Task: estimate the GGA-PBEsol result for Fe2Pt3Ni4 (C2/m).
Answer: volume 12 Å³ per atom

Q: What does SOGGA give for the (110) surface of CrN (I4/m) (15.9 Å film) (remark: doubtful: it includes the strain energy of another functional's geometry)?
A: The surface energy is 1.5 J/m².

Task: estimate the mBEEF result for a neutral Ti vacancy in BaTiN2 (P4/nmm) (32-atom cell).
Answer: net spin moment of the cell 4 μB and largest spin moment on one atom 0.704 μB

Task: estimate the HSE result for Cr substituting for In in InGaZnO4 (R3m) (1 in 4).
Answer: substitution energy -1.4 eV

Q: What does PBEsol+D3(BJ) give for a two-dimensional crystal of rhombohedral SrS2O6 (R3) (1 layer thick) (remark: doubtful: it includes the strain energy of another functional's geometry)?
A: The energy of formation is -1.9 eV per atom.

Q: What does r²SCAN give for rhombohedral MoWO3 (R3c)?
A: The volume is 11 Å³ per atom.

Q: What does optPBE-vdW give for Pb5SSe2Te2 (C2/m) (remark: doubtful: it includes the strain energy of another functional's geometry)?
A: The energy of formation is -0.5 eV per atom.

Task: estimate the DFT-LDA result for C1b MnRhSb.
Answer: net moment 1.0 μB per atom
Experimentally, it has a saturation moment per atom of 1.21 μB (C1_b half-Heusler).

Task: estimate the r2SCAN+SOC result for trigonal Zn2InSb2 (P-3m1).
Answer: theoretical band gap 0.0 eV

Task: estimate the DFT-LDA result for an arsenic atom occupying a mercury lattice site (As_Hg) in beta-HgS (site fraction 1/27) (remark: doubtful: it includes the strain energy of another functional's geometry).
Answer: substitution energy 1.4 eV

Q: What does DFT-LDA give for In substituting for Al in Ni2Cu3Al3 (P-62m) (1 in 9)?
A: The density of states within about 0.4 eV of the Fermi level is 0.293 states/eV per atom.

Task: estimate the GGA-PBEsol result for La2Pd4Al3Si (P-4m2).
Answer: density of states within about 0.4 eV of the Fermi level 0.631 states/eV per atom

Task: estimate the GGA-PBEsol result for a zirconium atom occupying a tantalum lattice site (Zr_Ta) in trirutile Ta2VO6 (site fraction 1/8) (remark: not the ground state).
Answer: substitution energy -2.0 eV

Task: estimate the SCAN+rVV10 result for neutral antisite gallium on the rhodium sublattice (Ga_Rh) (6-fold site) in orthorhombic Rh5GaS8 (F222) (supercell of 28 atoms).
Answer: density of states within about 0.4 eV of the Fermi level 0.398 states/eV per atom

Q: What does PET-OMat-S (machine-learned potential) give for Mn on the Y site (17-fold site) in tetragonal YSi₃ (#139) (1/8 substitution)?
A: The substitution energy is 2.7 eV.

Task: estimate the rVV10 result for monoclinic Bi2Sb2S3Te3 (P2/m) (remark: without LO-TO splitting).
Answer: top optical phonon 227 cm⁻¹

Q: What does r2SCAN+SOC give for the (0 0 1) facet of orthorhombic ZrPtGe (Pnma) (t_film = 11.5 Å)?
A: The theoretical band gap is 0.0 eV.

Q: What does GGA-PBEsol give for the (11-20) facet of rhombohedral MgSc2Au4In (R-3m) (t_film = 4.7 Å)?
A: The density of states within about 0.2 eV of the Fermi level is 0.679 states/eV per atom.

Task: estimate the r²SCAN result for a neutral Se-on-Te antisite (site 1 of 4) in Pb4Sn4Se3Te5 (Cm) (32-atom cell).
Answer: mean outward shift of the defect site's first shell of neighbours -0.082 Å and largest shift of a host atom 0.150 Å

Q: What does DFT-LDA give for the (100) surface of TiGeO4 (I-4m2) (3.7 Å film)?
A: The theoretical band gap is 3.4 eV.

Q: What does DFT-LDA give for monoclinic CaMg5Ga2 (C2/m)?
A: The density of states within about 0.4 eV of the Fermi level is 0.359 states/eV per atom.

Q: What does HSE give for Y3Te2Se (I4/mmm)?
A: The theoretical band gap is 0.0 eV.

Task: estimate the PET-MAD-S 1.6 (machine-learned potential) result for tetragonal La2Os4GaCu3C2 (I4mm).
Answer: bulk modulus 149 GPa

Task: estimate the DFT-LDA result for the (1 0 0) facet of orthorhombic Cd3Zn2S3Se2 (Imm2) (t_film = 4.0 Å).
Answer: theoretical smallest direct gap 1.990 eV

Q: What does GAM give for the (0 1 0) facet of monoclinic In3GaPSb3 (Cm) (t_film = 11.1 Å)?
A: The electron affinity is 3.9 eV.

Q: What does vdW-DF-C09 give for a palladium atom occupying a copper lattice site (Pd_Cu) in chalcopyrite CuAlSe2 (site fraction 1/16) (remark: doubtful: it includes the strain energy of another functional's geometry)?
A: The substitution energy is 1.0 eV.

Q: What does GGA-PBEsol give for monoclinic AlNbO4 (C2/c) (remark: without LO-TO splitting)?
A: The top optical phonon is 776 cm⁻¹.

Task: estimate the N12 result for the (1 0 1) facet of epsilon-Ti2N (P42/mnm) (t_film = 5.1 Å).
Answer: theoretical band gap 0.0 eV

Task: estimate the DFT-LDA result for the (3 1 1) facet of cubic Cu3Ge (Pm-3m) (t_film = 4.4 Å).
Answer: work function 4.8 eV
As measured, Cu3Ge (ε1 (orthorhombic), Pmmn) has a work function of 4.47 eV (film, epitaxial on c-plane sapphire, twinned, average over surface, KPFM).

Q: What does r2SCAN+rVV10 give for a sulfur atom occupying a nitrogen lattice site (S_N) (site 2 of 3) in orthorhombic Zn3MoN4 (Pmn21) (site fraction 1/16)?
A: The net spin moment of the cell is 1 μB and the largest spin moment on one atom is 0.357 μB.

Task: estimate the r²SCAN result for Ag substituting for Cu in CaCu2Si (P63/mmc) (1 in 16).
Answer: lattice constant a 4.081 Å, lattice constant c 9.943 Å, mean distance from the doped site to its 6 nearest neighbours 2.603 Å and change in volume per atom 1.144 %

Q: What does r²SCAN give for the (0 0 1) facet of tetragonal Ni5Cu4 (I4/mmm) (t_film = 3.5 Å) (remark: doubtful)?
A: The work function is 4.8 eV.